According to DFT-HSE06, Ir on Si's site in 4H-SiC (P63mc) (in its lowest form at each charge) (remark: not checked against measurements) has a lowest principal value of the elastic dipole (positive if it expands the crystal) (charge +1, Fermi level at the valence band top) of 5.0 eV, a middle principal value of the elastic dipole (positive if it expands the crystal) (charge +1, Fermi level at the valence band top) of 9.4 eV and a highest principal value of the elastic dipole (positive if it expands the crystal) (charge +1, Fermi level at the valence band top) of 9.4 eV. According to DFT-HSE06, a manganese interstitial defect in o-hafnium oxide (No. 29) (in the lowest form on its migration path) (remark: depends on the cell's size; the supercell may bias an open shell's anisotropy; not checked against measurements) has a lowest principal value of the elastic dipole (positive if it expands the crystal) (charge +3, Fermi level at the valence band top) of 14.0 eV, a middle principal value of the elastic dipole (positive if it expands the crystal) (charge +3, Fermi level at the valence band top) of 19.9 eV and a highest principal value of the elastic dipole (positive if it expands the crystal) (charge +3, Fermi level at the valence band top) of 38.8 eV. According to DFT-HSE06, the magnesium-vacancy pair (Mg_{Si}–V_{O}) in α-quartz silica (No. 154) (in its lowest form at each charge) (remark: not checked against measurements) has a lowest principal value of the elastic dipole (positive if it expands the crystal) (charge -2, Fermi level at the valence band top) of -3.0 eV, a middle principal value of the elastic dipole (positive if it expands the crystal) (charge -2, Fermi level at the valence band top) of 3.8 eV and a highest principal value of the elastic dipole (positive if it expands the crystal) (charge -2, Fermi level at the valence band top) of 6.7 eV. At the DFT-HSE06 level, the indium-carbon pair (In_{Si}–Cᵢ) in diamond cubic silicon (No. 227) (in its lowest form at each charge) shows a lowest principal value of the elastic dipole (positive if it expands the crystal) (charge -1, Fermi level at the valence band top) of -0.7 eV, a middle principal value of the elastic dipole (positive if it expands the crystal) (charge -1, Fermi level at the valence band top) of 11.4 eV and a highest principal value of the elastic dipole (positive if it expands the crystal) (charge -1, Fermi level at the valence band top) of 22.6 eV. At the DFT-HSE06 level, a silicon interstitial defect in w-aluminum nitride (in the lowest form on its migration path) (remark: a rival form or path lies close; not checked against measurements) shows a lowest principal value of the elastic dipole (positive if it expands the crystal) (charge 0) of 24.5 eV, a middle principal value of the elastic dipole (positive if it expands the crystal) (charge 0) of 28.1 eV and a highest principal value of the elastic dipole (positive if it expands the crystal) (charge 0) of 35.4 eV. According to DD-r²SCAN, a nitrogen interstitial in wurtzite gallium nitride (in its lowest form at each charge) (remark: not checked against measurements) has a lowest principal value of the elastic dipole (positive if it expands the crystal) (charge 0) of 10.9 eV, a middle principal value of the elastic dipole (positive if it expands the crystal) (charge 0) of 12.4 eV and a highest principal value of the elastic dipole (positive if it expands the crystal) (charge 0) of 23.0 eV. At the DD-r²SCAN level, a chlorine-on-oxygen substitution in sapphire (alumina) (in its lowest form at each charge) (remark: not checked against measurements) shows a lowest principal value of the elastic dipole (positive if it expands the crystal) (charge +1, Fermi level at the valence band top) of 11.4 eV, a middle principal value of the elastic dipole (positive if it expands the crystal) (charge +1, Fermi level at the valence band top) of 16.9 eV and a highest principal value of the elastic dipole (positive if it expands the crystal) (charge +1, Fermi level at the valence band top) of 30.0 eV. At the DD-r²SCAN level, a silicon-on-hafnium substitution in monoclinic HZO (No. 7) (an ordered alloy, in its lowest form at each charge) (remark: the supercell may bias an open shell's anisotropy; not checked against measurements) shows a lowest principal value of the elastic dipole (positive if it expands the crystal) (charge +1, Fermi level at the valence band top) of 0.9 eV, a middle principal value of the elastic dipole (positive if it expands the crystal) (charge +1, Fermi level at the valence band top) of 9.4 eV and a highest principal value of the elastic dipole (positive if it expands the crystal) (charge +1, Fermi level at the valence band top) of 12.9 eV.